Formula, Symmetry, Case, Method, Remark, Result
"Ge(111), with one H on each top Ge atom", -, "etch step (*Ge)GeBr3 + Br(g) → *Ge• + GeBr4(g) (Br• breaking the last Ge-Ge back bond; once the site has reacted with 2 HBr), 1.25 nm² cell", rev-vdW-DF2//r²SCAN+rVV10, not checked against measurements; without the halogen atom's spin-orbit coupling, adsorption energy before reaction (negative if bound) -0.46 eV
3R-MoS₂, -, Sc_Mo defect, r²SCAN+rVV10, -, "unpaired electron number in the q = -1 state 0.0; unpaired electron number in the q = -2 state 1; unpaired electron number in the q = -3 state 0.0; on-site magnetic moment of Sc in the -2 charge state, integrated over the PAW sphere 0.05 Bohr magnetons"
a shorted capacitor of polar (Pca21) Hf0.5Zr0.5O2 (001) between Pt(110) electrodes, -, "8 cation planes thick, ordered alloy, fcc Pt strained to fit the film, abrupt single-domain model, polarization counted from cubic fluorite", TASK on r²SCAN+rVV10 geometries, the same calculation in r2SCAN+rVV10 missed its lab check; the electrode is strained by up to 5.7%; an electrode reconstructed; includes any change in the interface's bonding, ΔΦ_B for electrons (P away from electrode − P toward electrode) -0.86 eV
"AlH(CH₃) on NiAl(110) (Al/Ni termination) precovered by 1,4-diisopropyl-1,4-diazabutadiene at 1.2 per nm²", -, "1.64 nm² cell, iPr-dad: 1,4-diisopropyl-1,4-diazabutadiene", rev-vdW-DF2, -, net Bader charge of the adsorbate 0.82 e; adsorption-induced work function shift Δφ 0.01 eV; highest harmonic vibrational frequency of the adsorbate 2999 cm-1
one additional Ni atom in normal-density a-SiO₂ (bond-switching model), -, "net charge -1, Fermi energy at midgap, cell average over ground-state sites", r2SCAN meta-GGA, not checked against measurements; the glass is a bond-switching model, solution energy relative to bulk Ni 4.71 eV; solution energy referenced to the isolated Ni atom 0.12 eV
"Ge-doped BAs (F-43m, 6.25% of As sites substituted, 2.3×10²¹ cm⁻³)", -, "neutral dopants arranged periodically, fixed undoped r2SCAN cell, without spin-orbit interaction", LAK on r²SCAN geometries, not checked against measurements, E_V(doped) − E_V(undoped) with the host cores aligned 0.248 eV; unfolded spectral weight of the valence band maximum 96 %; Ge contribution to the valence band maximum 6.7 %; doping-induced conduction band edge shift (aligned at the host cores) 0.150 eV; CBM spectral weight 99 %; proportion of the CBM wavefunction residing on Ge 2.5 %
beta-Ga₂O₃, -, "S_O-v_Ga pair, 4 O around the Ga site (mean 1.84 Å) and 3 Ga around the O site (mean 1.87 Å), M = 0 μ_B for charge +3, 1 μ_B for charge +2", DD-r²SCAN, "it has rearranged away from the named sites; the same atoms are lower as another defect; one charge is never the lowest (negative U); one vibration describes it poorly; from an extrapolated curve; such barriers missed their lab check, and real ones can be far lower", "E_b,n (classical, CC diagram, q = +3 before capture) 0.01 eV; Marcus barrier for electron capture in charge state +3 0.01 eV"
ZnTe (F-43m) with Li on 1.56% of the Zn sites (2.8×10²⁰ cm⁻³), -, "periodic array of neutral dopants, at the undoped r2SCAN+rVV10 lattice, no spin-orbit coupling", LAK on r²SCAN geometries, not checked against measurements, folding-corrected band slope dE/dk at the Fermi surface relative to the undoped band's 0.97; Fermi-surface spectral weight of the unfolded band 97 %; projection of the band onto Li atoms at the Fermi surface 0.3 %; wavefunction weight of the undoped band on the replaced atom at k_F 0.3 %
free-standing monolayer h-BN with a Stone-Wales defect and one adsorbed Nb atom, -, where the adatom comes to rest after approaching the upper face, r²SCAN+rVV10, this method missed its lab check; the atom heals the defect, "vertical displacement from the sheet midplane, upward positive 1.79 angstrom"
gaseous Nb(NtBu)Cl2, -, name: (tert-butylimido)dichloroniobium, binary-encounter-Bethe (BEB) theory on G0W0 levels//ωB97X-D3(BJ), not checked against measurements, peak electron-impact total ionization cross section (TICS) 25.4 Å²; energy of the electron-impact ionisation cross-section maximum 71 eV
Ir(111)-(2×2) with 0.25 ML of O in fcc sites, -, "C atom (in C2H7NSi; bonded to 3 H and N; one of 2 alike) of reacted SiH3(NMe2) (split into C2H7NSi (on Ir and O), H (on Ir) and OH (with O from the slab, with no bond to the surface)), coverage = 0.98/nm2", r²SCAN+rVV10, other products may be lower, carbon–hydrogen bond length 1.09 angstrom; carbon–nitrogen bond length 1.48 angstrom; z coordinate relative to the highest non-hydrogen atom of the slab without adsorbate 1.7 angstrom
interstitial oxygen near the interface between Al₂O₃ and Si(001), -, "0.5 Å into the amorphous Al2O3 from interface 2, the lower (001) face of Si against Al2O3, bonded to 2 Si at charge 0, bonded to 3 Al at charge -2, Fermi level at the VBM of Si, against O2 molecules", r2SCAN meta-GGA, one site in one model; not converged with the cell's size; not checked against measurements, formation energy for a defect charge of 0 -2.38 eV
wurtzite AlN, P63mc, "Sc on Al's site next to Zr on Al's site, charge -1, spin 1, about Cs symmetry, nucleus: Al with 4 N at 1.83 to 1.90 Å, 3.24 Å from the atom with the most spin, mean of 2 alike", HSE06 hybrid DFT, -, net unpaired spin inside the atomic Voronoi polyhedron 0.011 electrons; site-projected net spin of s character (PAW sphere) 0.003 electrons; integrated p spin density inside the atomic PAW sphere 0.003 electrons; d-projected spin magnetization within the atom's PAW sphere 0.001 electrons
first intermediate in the aqueous cleavage of the Si-N bond of Si(OSiH3)2(NH2)-NHSiH3 (a cluster model of silicon oxynitride) by H3PO4 with H3O⁺, -, "3 further explicit waters, etchant at 1 mol/L, its parts already together, associative path; at this point: adduct", B3LYP-D4/C-PCM, -, Si–N distance to the leaving group 1.749 angstrom
ZrSiO₄, I4₁/amd, "La_Zr-N_O pair, charge +1, spin 1/2, about C1 symmetry, nucleus: Zr with 8 O at 2.08 to 2.33 Å, 4.25 Å from the atom with the most spin", HSE06 hybrid DFT, "a lower, rearranged state exists", ⁹¹Zr quadrupole coupling constant C_Q -30.8 MHz; quadrupolar asymmetry parameter η_Q 0.07; net unpaired spin inside the atomic Voronoi polyhedron 0.005 electrons; site-projected net spin of s character (PAW sphere) 0.002 electrons; integrated p spin density inside the atomic PAW sphere 0.001 electrons; d-projected spin magnetization within the atom's PAW sphere 0.003 electrons
cubic AlAs, -, "Fᵢ defect, defects of charge -1 at 1 × 10²⁰ cm⁻³, no scattering by free electrons or holes", PBEsol (partly with r²SCAN force constants) + T-matrix and Boltzmann transport, the same calculation in r2SCAN missed its lab check on dopants that give free carriers; the defect's scattering is probably a little low, lattice contribution to thermal conductivity at 300 K including boundary scattering with L_b = 20 nm 6.17 W/m-K; lattice contribution to thermal conductivity at 300 K including boundary scattering with L_b = 100 nm 12.5 W/m-K; lattice contribution to thermal conductivity at 300 K including boundary scattering with L_b = 1000 nm 22.6 W/m-K
Nb4N3, I4/mmm, "Zn on Nb's site, the lowest of the inequivalent sites", r2SCAN meta-GGA, -, net Bader charge of zinc 0.63 e; magnetic moment on the Zn atom 0 Bohr magnetons; relaxation volume ΔV_rel -1.0 Å³; shortest Zn-N interatomic distance 2.25 angstrom; shortest Zn-Nb interatomic distance 2.78 angstrom
Co, P63/mmc, "step along [-12-10] (that of faces tilted towards (0001)) on the (10-11) surface, unreconstructed, terrace ending in a close pair of planes, one layer high, from the vicinal (10-12) surface with terraces 5.5 Å wide, lowest-energy edge termination in PBEsol, whose least coordinated atom is Co with 7 neighbours", DFT (PBEsol), such dipoles came out smaller than the few measured ones, step dipole per period along the edge (positive values lower the work function) 0.138 D
clean TiN(100), -, "C atom (bonded to 3 H and C; one of 4 alike) of intact adsorbed Si(OEt)4, coverage = 0.86/nm2", r²SCAN ΔSCF on r²SCAN+rVV10 geometries, "its lab check passed, but had no case like this; the hole is probably overscreened in this small cell", "C 1s core-level binding energy (CLBE, Fermi-level reference, aligned to one measured peak) 286.24 eV"
single Ar atom inserted into amorphous MoN, -, "avg. over cells, w/o tunneling", RPBE + harmonic transition-state theory on rescaled r²SCAN geometries and vibrations, "not checked against measurements; the glass itself settled at a site, which makes this unsure; a saddle's energy may be too low, if the glass itself settled; a most stable site has a host atom moved to another place, and a lower one may have been missed; leaves out a cell with no converged saddle; for H in metallic glasses such barriers are mostly above the measured ones; a learned potential made the glass; may be off by several orders of magnitude", diffusion coefficient at 25 °C as log₁₀(D/(m²/s)) -86.9; diffusion coefficient at 100 °C as log₁₀(D/(m²/s)) -71.0; diffusion coefficient at 400 °C as log₁₀(D/(m²/s)) -42.9
gas-phase dissociative electron attachment e⁻ + Ga(NH2)(NHtBu)2 → Ga(NH2)(NHtBu)⁻ + NHtBu, -, -, PBE0-D3(BJ)//ωB97X-D3(BJ), not checked against measurements, thermochemical threshold E_th(0 K) 1.95 eV
amorphous TiSi₂O₆ network, -, "one Ne atom, at one cell's bottleneck, in a ring of 3 Ti, 4 Si and 7 O atoms, centred 2.04 Å from the nearest atom of the undisturbed glass, closest contact Ne to O 2.32 Å", r²SCAN on r²SCAN+rVV10 geometries, not checked against measurements; a learned potential made the glass, "E_a for permeation (highest transition state on the easiest route through the glass vs. the free gas) 0.47 eV; bottleneck energy of the easiest diffusion path through the glass, relative to the most stable site 0.53 eV"
the gas-phase silylation Al(CH3)3 + Si2Cl6 → Al(SiCl3)(CH3)2 + SiCl3CH3, -, -, r²SCAN-D4//ωB97X-D3(BJ), not checked against measurements, reaction enthalpy ΔH_r (298 K) -34.6 kJ/mol
P6₃mc phase of InN with 1.39% of its indium atoms replaced by silicon (4.5×10²⁰ cm⁻³), -, "neutral dopants arranged periodically, fixed undoped r2SCAN cell, without spin-orbit interaction", TASK on r²SCAN geometries, the same calculation in HSE06 missed its lab check, calculated doping-induced band gap change between the host-like band edges -0.009 eV
gas-phase dissociative ionization e⁻ + MnCp(CO)(PH3) → Mn(CO)(PH3) + Cp⁺ + 2 e⁻, -, -, PBE0-D3(BJ)//ωB97X-D3(BJ), not checked against measurements; a ground state's spin is unsure, thermochemical threshold E_th(0 K) 11.75 eV
TaSi2, P6222, "Cr migration by the vacancy mechanism, on Ta's site, paired with a vacancy of Ta", RPBE on r²SCAN geometries, not checked against measurements; an upper bound; a lower path may be missing; activation energies built on it missed their lab check, "diffusion barrier along [010] 5.43 eV; E_m (3D), upper bound 5.43 eV; highest transition-state energy among the impurity hops, referenced to the ground-state impurity–vacancy complex 5.43 eV"
amorphous oxide of In and Zn in the atomic ratio 5:1, -, "O atom (bonded to 3 In and 1 Zn; 2.56 Å from the defect) at an O vacancy (charge +2; the missing O was bonded to 2 In and 1 Zn; nearest metals Zn at 2.1 Å, In at 2.5 Å, In at 2.5 Å, Zn at 2.6 Å and In at 3.4 Å)", HSE06 on r²SCAN geometries, "such values missed their lab check; a learned potential made the glass; the sign means little, as η is near 1", electric quadrupole coupling constant C_Q of the O-17 nucleus 1.23 MHz
Si₂H₆* → SiH₃SiH₂* + H* elementary reaction on Si-terminated CoSi₂ ((111) facet) with 3.4 ethylcyclopentadienyl groups per nm² preadsorbed, -, 1.49 nm² surface supercell, harmonic transition-state theory on optB88-vdW//rev-vdW-DF2, "the same calculation in rev-vdW-DF2 missed its lab check on clean surfaces' barriers; the layer has a lower arrangement that the search missed; the barrier may be too high, as the path starts above the reactants' lowest state; a lower path may have been missed", "log10 of the forward rate constant in s⁻¹ at 200 °C -15.2; log10 of the forward rate constant in s⁻¹ at 300 °C -10.6; log10 of the forward rate constant in s⁻¹ at 400 °C -7.3; log10 γ (reaction probability per gas-phase collision with the surface, no blocking by the layer, 300 °C) -21.5"
"amorphous multicomponent oxide with In, Ga and Zn cations in a mole ratio of 2:1:3", -, "In atom (neighbours O at 2.09, 2.21, 2.21, 2.23 and 2.37 Å; H at 1.88 Å; nearest metal Zn at 2.95 Å; 1.88 Å from the defect) at an O vacancy holding one H (charge -1; as H on metal; the missing O was bonded to 2 In, 1 Ga and 1 Zn; nearest metals In at 2.0 Å, In at 2.2 Å, Zn at 2.5 Å, Ga at 3.0 Å and Zn at 3.1 Å)", LAK on r²SCAN geometries, "such values missed their lab check, which had only other elements; a learned potential made the glass; metals trap two of the electrons, and in HSE06 such forms are almost never as stable as charge +1", ¹¹⁵In C_Q -259 MHz; η_Q 0.67
α-Al₂O₃, -, "Ca_Al-Cl_O pair, charge +1, spin 1/2, about C1 symmetry, nucleus: O with 3 Al at 1.85 to 1.94 Å, 1 Ca at 2.09 Å and 1 O at 2.09 Å, 2.09 Å from the atom with the most spin", HSE06 hybrid DFT, -, "¹⁷O A_iso -81.5 MHz; axial component of the ¹⁷O hyperfine tensor, (A∥ − A_iso)/2 -67.5 MHz; ¹⁷O quadrupole coupling constant -6.02 MHz; quadrupolar asymmetry parameter η_Q 0.26; net unpaired spin inside the atomic Voronoi polyhedron 0.400 electrons; site-projected net spin of s character (PAW sphere) 0.012 electrons"
ordered AlSb₀.₇₅As₀.₂₅, P-43m, "Clᵢ defect, alloy with ordered site occupancies, growth conditions best suited to forming the defect, μ_Cl − μ_Cl(elemental) = -2.31 eV", r²SCAN+rVV10 with HSE06 band edges, a lower state may be missing; not checked against measurements, "formation energy (charge +1, Fermi level at VBM) 2.23 eV; formation energy (charge 0, Fermi level at VBM) 3.02 eV; formation energy (charge -1, Fermi level at VBM) 3.34 eV; defect formation energy with E_F halfway between the VBM and CBM 2.63 eV"
"thermal-mode ALD of Mo₅Si₃, step 1 MoF₆, step 2 Si₂H₆, on the Si-terminated Mo₅Si₃(110) growth surface", -, "doses: 10 Pa for 2 s then 100 Pa for 10 s, with 5 s purges", a mean-field microkinetic model on r²SCAN+rVV10//rev-vdW-DF2 (worse than guessing on published processes), "this model missed its lab check; some by-products' volatility is assumed; saturation is unsure, as dense layers rebuild the surface; self-limited growth, off the film's composition; the amount may depend on the film's assumed reach", net Mo gain per ALD cycle at a substrate temperature of 400 °C 1.1 atoms/nm²; net Si gain per ALD cycle at a substrate temperature of 400 °C 2.2 atoms/nm²